Formula & Symmetry & Case & Functional & Remark & Result \\
\hline
NaIn₃As₂Se₂ & P4̄m2 & constrained to the CuIn₃As₂Se₂ lattice & HSE06 hybrid DFT & - & calculated band gap 1.5 eV \\
Co3Zn4 & R-3m & - & r2SCAN meta-GGA & - & near-E_F spin polarization -53.26 %; largest on-site spin moment 2.057 Bohr magnetons; Poisson's ratio (Hill) 0.325; longitudinal wave velocity of the polycrystalline aggregate 4.816 km/s; polycrystalline transverse sound velocity 2.450 km/s; Debye temperature from elastic wave velocities 352.9 K \\
MoTiSSe₃ & Pm & - & r²SCAN+rVV10 & - & ρ 5.599 g/cm³; nearest-neighbor distance averaged over all atoms 2.475 Å; lattice parameter a 5.869 Å; b-axis lattice constant 3.393 Å; length of lattice vector c 6.147 Å; lattice angle β of the conventional cell 90.13 degrees \\
Mg₂GdAg & I4/mmm & - & PBEsol+U & - & DOS near E_F (about ±0.4 eV) 0.486 states/eV per atom; largest on-site spin moment 7.058 Bohr magnetons \\
C4H4GaI3N2 & P-1 & -1.2% biaxial strain in the (010) plane & rVV10 & doubtful & m_h* (harmonic average over directions) 1.570 mₑ \\
HfReS2Se2 & P-3m1 & - & rVV10 & - & heat of formation -0.8 eV per atom \\
Hf₂RuPdP₂ & Cm & - & HSE06 hybrid DFT & - & total-energy difference E − E(ordered I4̄2d) 9.982 meV/atom \\
Mg₂AuInS₄ & I4̄2m & - & r²SCAN+D3(BJ) & - & electron effective mass m* 0.20 mₑ \\
Zr₂Pd₂InP & I4̄2d & - & rMGGAC & - & calculated smallest direct gap 0.446 eV \\
CuIn₃Sb₂Se₂ & P4̄m2 & - & DFT-LDA & doubtful: it includes the strain energy of another functional's geometry & heat of formation -0.2 eV per atom \\
Pd5GaP & P4/mmm & - & optB88-vdW & - & heat of formation -0.5 eV per atom \\
CoV & Pm3̄m & uniaxial strain ε = -0.5% along [110] & OFR2 & - & calculated band gap 0.0 eV \\